DFT results

## InGaAl3B3N8 (space group Pm)
HSE06 results
computed band gap: 3.6 eV

## Sr2CaF6 (space group P-3m1), neutral interstitial Cu, 36-atom cell, from the pure elements
PW91 results
remark: doubtful: it includes the strain energy of another functional's geometry
formation enthalpy: 5.6 eV

## ordered TiSe0.5S0.5(11-20) (space group P-6m2), 6.6 Å film
PBEsol results
surface energy per unit area: 1.2 J m⁻²

## silver indium sulfide (AgInS2) (space group Fdd2), under -1% of biaxial strain in the (110) plane
r2SCAN results
computed maximum gap around the Fermi energy: 0.837 eV
computed gap between the highest occupied and lowest unoccupied levels: 0.837 eV
experiment: unstrained AgInS2 (chalcopyrite, I-42d): band gap 1.9 eV (direct, at unspecified low temperature, electroreflectance)

## RhPb2(101) (space group I4/mcm), 6.6 Å film
PBEsol results
E_vac − EF: 4.0 eV

## PtNi4 (space group C2/m)
EAM (force field) results
modulus of rigidity (Hill average): 72.24 GPa
Hill Young's modulus EH: 193.2 GPa

## tin antimonide (SnSb) (space group I-4m2), (100) surface, 15.1 Å film
PBE results
computed band gap: 0.0 eV
experiment: bulk SnSb (phase not stated): band gap 0 eV (a metal, no gap)

## ordered In0.75Al0.25N (space group R3m), neutral In vacancy (site 1 of 3), 32-atom cell
PBE results
remark: doubtful: the moment doesn't fit the electron count, so bands are partly filled on this k-mesh
total spin moment per cell: 1.269 μ_B
maximum spin magnetic moment on a single atom: 0.534 μ_B